* Ba2YCu3O8 (P4/mmm): WC density of states within about 0.4 eV of the Fermi level 0.534 states/eV per atom
* ZrTiN2 (C2/m): PBE density of states within about 0.4 eV of the Fermi level 0.396 states/eV per atom
* Sr3MgIrO6 (R-3c): LDA (remark: doubtful) density of states within about 0.4 eV of the Fermi level 0.367 states/eV per atom, spin polarisation near the Fermi level -31.35 %
* Al2PBi (R-3m), hafnium at the aluminum position (Hf_Al), 12.5% Hf doping, -1.2% biaxial strain in the (0001) plane: PBEsol density of states within about 0.4 eV of the Fermi level 0.466 states/eV per atom
* LiPd2Sn (Fm-3m), neutral tin-on-lithium antisite (Sn_Li), 32-atom simulation cell: PBEsol density of states within about 0.4 eV of the Fermi level 0.387 states/eV per atom
* gold, indium substitutional (In_Au), 6.25% In substitution: WC (remark: doubtful: the k-mesh, or the interpolation on it, may be too coarse) density of states within about 0.4 eV of the Fermi level 0.292 states/eV per atom
* Co4HfZrSi4 (Cmmm): PBE density of states within about 0.4 eV of the Fermi level 0.583 states/eV per atom
* TiIrO4 (Cmmm), neutral missing oxygen atom (v_O) (next to 1 Ir and 2 Ti), 24-atom simulation cell: r2SCAN density of states within about 0.4 eV of the Fermi level 0.398 states/eV per atom
* silver(II) oxide (P42/mmc), lithium at the silver position (Li_Ag), 6.25% Li substitution: PBEsol (remark: doubtful: the average over energy may be far from the value at the Fermi level itself, and can even change the other way) density of states within about 0.4 eV of the Fermi level 0.465 states/eV per atom
* Ti3HfCN3 (P4/mmm): PBEsol density of states within about 0.4 eV of the Fermi level 0.389 states/eV per atom
* iridium ditelluride (C2/m), aluminum at the iridium position (Al_Ir), 12.5% Al doping, +0.75% biaxial strain in the (11-20) plane: optB88-vdW density of states within about 0.4 eV of the Fermi level 0.546 states/eV per atom
* TaWMo2Se8 (Pmm2), antimony at the selenium position (Sb_Se) (next to 1 Mo and 2 W), 1 out of 16: GFN1-xTB (tight binding) density of states within about 0.4 eV of the Fermi level 0.386 states/eV per atom
* NbV3O8 (C2/m): PBEsol density of states within about 0.4 eV of the Fermi level 0.517 states/eV per atom, spin polarisation near the Fermi level 83.06 %, largest spin moment on one atom 1.025 μB
* L12 AgAu3 (Pm-3m): PBEsol density of states within about 0.4 eV of the Fermi level 0.290 states/eV per atom
* Mo3CrN4 (P-3m1): optB88-vdW density of states within about 0.4 eV of the Fermi level 0.500 states/eV per atom
* HfPtSe4 (P-3m1), phosphorus at the selenium position (P_Se) (next to 3 Pt), 1 out of 16: LDA density of states within about 0.4 eV of the Fermi level 0.234 states/eV per atom
* PdNiGeSi (P21/m), neutral missing germanium atom (v_Ge), 32-atom simulation cell: r2SCAN density of states within about 0.4 eV of the Fermi level 0.321 states/eV per atom
* SnSi2Ge3 (P3m1), neutral missing silicon atom (v_Si) (site 2 of 2), 24-atom simulation cell: PBE density of states within about 0.4 eV of the Fermi level 0.232 states/eV per atom
* TaNb2N3 (P-6m2), neutral niobium-on-tantalum antisite (Nb_Ta), 24-atom simulation cell: TPSS density of states within about 0.4 eV of the Fermi level 0.102 states/eV per atom
* Ru2CoNi3Al6 (Cmmm), neutral Al-on-Ni antisite (8-fold site), 36-atom cell: PBE density of states within about 0.4 eV of the Fermi level 0.450 states/eV per atom
* TaSi4C5 (P3m1), Lu substituting for Ta, 1 in 4: PBE density of states within about 0.4 eV of the Fermi level 0.153 states/eV per atom
* alpha-NiS (P63/mmc), (11-20) surface, 5.1 Å film: PBEsol density of states within about 0.4 eV of the Fermi level 0.765 states/eV per atom
* Ti2TaVSi8 (C222): WC density of states within about 0.4 eV of the Fermi level 0.314 states/eV per atom
* Al2Ni (P-3m1), neutral missing aluminum atom (v_Al), 27-atom simulation cell: PBEsol density of states within about 0.4 eV of the Fermi level 0.467 states/eV per atom